DFT results

| Compound | Symmetry | Theory | Lowest optical phonon at the zone centre (negative if imaginary) [cm⁻¹] |
|---|---|---|---|
| ScAlSb2 | P4/mmm | PBEsol | -76.46 |